DFT results

Q: What does HSE06 with spin-orbit coupling where it matters, at 300 K give for Y2ZnGaGeAsO2 [#160]?
A: The electron density-of-states effective mass (HSE06) is 2.13 m0.

Q: What does HSE06 with spin-orbit coupling where it matters, at 300 K give for InSbS3 [#62] (carriers: electrons)?
A: The electron density-of-states effective mass (HSE06) is 0.96 m0.

Task: estimate the HSE06 with spin-orbit coupling where it matters, at 300 K result for CdHfF6 [#225].
Answer: electron density-of-states effective mass (HSE06) 0.62 m0

Task: estimate the HSE06 with spin-orbit coupling where it matters, at 300 K result for ZnAlON [R3m].
Answer: electron density-of-states effective mass (HSE06) 0.29 m0